DFT results

When a (001) film of Zn3In (about 8 Å thick, with Pb for the outermost In) is calculated with r²SCAN (remark: doubtful), the average DOS within approximately ±0.2 eV of the Fermi level is 0.171 states/eV per atom.
We ran r²SCAN on the (10-10) facet of In1 Sc1 Zn1 in P-62m (13.1 Å film) and found that its average DOS within approximately ±0.2 eV of the Fermi level is 0.635 states/eV per atom.
When the (11-20) facet of ordered Mg1.5Zn1.5La in R3m (12.5 Å film) is calculated with SG4, the average DOS within approximately ±0.2 eV of the Fermi level is 0.646 states/eV per atom.
When the (010) facet of Hf1 Pd6 Zn5 in Cmmm (18.1 Å film) is calculated with GGA-PBEsol, the average DOS within approximately ±0.2 eV of the Fermi level is 0.456 states/eV per atom.